Simulation summary

Task: estimate the r2SCAN result for La1 Ni2 Si1 in R3̄m (cell and coordinates from the r²SCAN meta-GGA).
Answer: product ρλ of resistivity and mean free path (constant mean free path, along a) 9.23 ×10⁻¹⁶ Ω m², product ρλ of resistivity and mean free path (constant mean free path, along c) 26.1 ×10⁻¹⁶ Ω m² and product ρλ of resistivity and mean free path (constant mean free path, from the conductivity's mean over directions) 11.8 ×10⁻¹⁶ Ω m²

Q: What does HSE06 give for beta-WB (structure optimized with r2SCAN, axes chosen so that b > a > c)?
A: The product ρλ of resistivity and mean free path (constant mean free path, along a) is 9.59 ×10⁻¹⁶ Ω m², the product ρλ of resistivity and mean free path (constant mean free path, along b) is 7.94 ×10⁻¹⁶ Ω m², the product ρλ of resistivity and mean free path (constant mean free path, along c) is 5.63 ×10⁻¹⁶ Ω m² and the product ρλ of resistivity and mean free path (constant mean free path, from the conductivity's mean over directions) is 7.35 ×10⁻¹⁶ Ω m².

Task: estimate the HSE06 result for N1 Ta2 in P3̄m1 (cell and coordinates from the r²SCAN meta-GGA).
Answer: product ρλ of resistivity and mean free path (constant mean free path, along a) 12.1 ×10⁻¹⁶ Ω m², product ρλ of resistivity and mean free path (constant mean free path, along c) 7.43 ×10⁻¹⁶ Ω m² and product ρλ of resistivity and mean free path (constant mean free path, from the conductivity's mean over directions) 9.99 ×10⁻¹⁶ Ω m²

Q: What does LAK give for Al2 Pd1 in Fm3̄m (remark: not checked against measurements)?
A: The product ρλ of resistivity and mean free path (constant mean free path) is 7.85 ×10⁻¹⁶ Ω m².

Task: estimate the HSE06 result for dhcp La in P6₃/mmc (cell and coordinates from the r²SCAN meta-GGA) (remark: the structure isn't fully relaxed; the lattice has imaginary phonons at 295 K in one or more functionals).
Answer: product ρλ of resistivity and mean free path (constant mean free path, along a) 13.5 ×10⁻¹⁶ Ω m², product ρλ of resistivity and mean free path (constant mean free path, along c) 11.5 ×10⁻¹⁶ Ω m² and product ρλ of resistivity and mean free path (constant mean free path, from the conductivity's mean over directions) 12.8 ×10⁻¹⁶ Ω m²

Task: estimate the PBEsol result for Au1 Cl1 Te2 in Cmcm (crystal structure from r2SCAN, cell edges a, c, b in order of increasing length) (remark: without dispersion, so weakly bound layers or chains may lie too far apart; its Fermi surface is small, so slight doping could change this greatly).
Answer: product ρλ of resistivity and mean free path (constant mean free path, along a) 100 ×10⁻¹⁶ Ω m², product ρλ of resistivity and mean free path (constant mean free path, along b) 3080 ×10⁻¹⁶ Ω m², product ρλ of resistivity and mean free path (constant mean free path, along c) 118 ×10⁻¹⁶ Ω m² and product ρλ of resistivity and mean free path (constant mean free path, from the conductivity's mean over directions) 160 ×10⁻¹⁶ Ω m²

Task: estimate the RPBE result for Mo1 N1 Ta1 in P4/nmm (remark: not checked against measurements; the lattice has imaginary phonons at 295 K in one or more functionals).
Answer: product ρλ of resistivity and mean free path (constant mean free path, along a) 9.40 ×10⁻¹⁶ Ω m², product ρλ of resistivity and mean free path (constant mean free path, along c) 76.0 ×10⁻¹⁶ Ω m² and product ρλ of resistivity and mean free path (constant mean free path, averaged over directions) 13.3 ×10⁻¹⁶ Ω m²

Q: What does PBEsol give for Ag1 Bi1 O3 in R3̄ (cell and coordinates from the r²SCAN meta-GGA)?
A: The product ρλ of resistivity and mean free path (constant mean free path, along a) is 143 ×10⁻¹⁶ Ω m², the product ρλ of resistivity and mean free path (constant mean free path, along c) is 113 ×10⁻¹⁶ Ω m² and the product ρλ of resistivity and mean free path (constant mean free path, from the conductivity's mean over directions) is 132 ×10⁻¹⁶ Ω m².